DFT results

gaseous Mo(NtBu)2Br2⁺, doublet, cation of: dibromobis(tert-butylimido)molybdenum by ωB97X-D3(BJ) -> zero-point vibrational energy (ZPVE) 6.948 eV
AlN(0001), with NH2 on three in four of the top Al atoms and NH3 on the rest, band of the wag of NH2 bonded to Al (mixed with the rock of NH2 bonded to Al; motion of the slab's own bonds; the highest in wavenumber of 3 such; one mode per cell), 1.0 nm² cell by r²SCAN+rVV10 (remark: the slab has an unscreened polarization field) -> portion of the band attributable to the stated motion 38 %
H (interstitial) at the CoSi$_{2}$/3C-SiC coincidence interface ((111)∥(111), both Si-terminated), one solute per 1.10 nm² of interface, lattice-matched at 9:13 surface cells with a 13.9° twist, mismatch strain of 1.5% and 1.5% taken up by SiC by DFT (PBEsol) (remark: the same calculation in r2SCAN missed its lab check; an idealized interface, with no sites tried inside the SiC; includes a transfer of charge that parted faces wouldn't have) -> Rice-Wang strengthening energy per solute atom (positive = strengthening, negative = embrittling), solute remaining on the SiC surface -1.42 eV
fluorinated rutile TiO2(110), with 5.2 terminal F and 5.2 bridging F per nm², band of the skeletal bend at Ti bonded to two F and four O (mixed with the symmetric Ti-F stretch of F bonded to two Ti; motion of the slab's own bonds; 3 modes per cell), slab model with a cell area of 1.1 nm² by rev-vdW-DF2 (remark: not checked against measurements; one of several forms of this termination; less sure, as it couples to atoms that were held) -> IR intensity per cell with the field normal to the surface 61 km/mol
gas-phase dissociative electron attachment e⁻ + ZrCl3(OPh) → ZrCl3⁻ + OPh by ωB97M-V//ωB97X-D3(BJ) (remark: not checked against measurements; a ground state's spin is unsure) -> thermochemical reaction threshold ΔE(0 K) 2.76 eV
initially clean Al(111) after adsorption of 7.3 I atoms per nm², in-plane supercell area: 0.83 nm2 by r²SCAN+rVV10 (remark: a rebuilt layer, which a real surface needn't reach) -> initial mean Bader charge on lifted surface Al with 4 bonds to added I 0.01 e, mean Bader charge after the modification, lifted surface Al bonded to 4 I of the added atoms 2.19 e
inward migration of H at the CoSi$_{2}$(111) surface with Si termination, H coverage 2.0 atoms/nm², from the most stable surface site to the most stable subsurface site up to 2.58 Å deep, tunneling neglected by BEEF-vdW + harmonic transition-state theory on rescaled rev-vdW-DF2 geometries and vibrations (remark: not checked against measurements; the thin clean slab is slightly more stable with its upper planes slid) -> decadic logarithm of the 200 °C rate coefficient in s⁻¹ -0.7, decadic logarithm of the 300 °C rate coefficient in s⁻¹ 1.7, decadic logarithm of the 400 °C rate coefficient in s⁻¹ 3.4
tetragonal (P42/nmc) Hf$_{0.5}$Zr$_{0.5}$O$_{2}$ co-doped with 12.5 at.% Lu and 12.5 at.% Ta (cation basis), unstressed, disorder represented by a single Hf$_{12}$Zr$_{12}$Lu$_{4}$Ta$_{4}$O$_{64}$ quasirandom cell by HSE06 on r²SCAN+rVV10 geometries (remark: not checked against measurements) -> ΔE$_{HOMO}$ relative to the polar Pca2_1 phase, aligned at the anions -0.09 eV, ΔE$_{C}$ relative to the polar Pca21 phase (aligned at the anions) 0.10 eV
cyclo-C(O)CCHCHCCHCHCH$_{2}$ adsorbed on Rh(211) by rev-vdW-DF2 -> shortest O–Rh bond length between adsorbate and surface 2.00 angstrom, shortest C–Rh bond length between adsorbate and surface 2.01 angstrom, oxygen–carbon bond length in the adsorbate 1.33 angstrom, longest C-C bond length in the adsorbate 1.53 angstrom
TiN(111) with a mixed O/OH termination (O:OH = 2:1) filling all sites of the next N layer, surface Ti atom (bonded to 3 O, and to 3 F and Mo of the adsorbate; 1.0 Å above the adsorbate-free surface's top heavy atom) beside intact adsorbed MoF6, θ = 1.08 nm⁻² by RPBE ΔSCF on r²SCAN+rVV10 geometries (remark: its lab check passed, but had no case like this; an idealized termination; may be in another magnetic state; its calibration, in a metal, may not carry over; a bond of the surface opens) -> Ti 2p3/2 core-level binding energy relative to E$_{F}$ (calibrated against one experimental peak) 455.03 eV
the gas-phase dissociative ionization e⁻ + In(SiMe3)Cl2 → InCl2 + SiMe3⁺ + 2 e⁻ by PBE0-D3(BJ)//ωB97X-D3(BJ) (remark: not checked against measurements) -> thermochemical reaction threshold ΔE(0 K) 8.99 eV
amorphous Ga-Zn mixed oxide with a molar Ga-to-Zn ratio of 1:2, O atom (bonded to 1 Ga and 3 Zn; 2.84 Å from the defect) at an O vacancy holding one H (charge -1; as H on metal; the missing O was bonded to 2 Ga and 1 Zn; nearest metals Ga at 1.6 Å, Ga at 1.7 Å, Zn at 2.1 Å, Zn at 2.6 Å and Zn at 3.5 Å) by r2SCAN meta-GGA (remark: not checked against measurements; a learned potential made the glass; metals trap two of the electrons, and in HSE06 such forms are almost never as stable as charge +1; without the cell's charged background, about 0.2 eV higher per unit of positive charge; with the core hole its sign may differ) -> O 1s binding energy shift without final-state effects, relative to the O average in the defect-free film 0.30 eV, initial-state O 1s core-level binding energy shift relative to the same atom in the defect-free structure -0.18 eV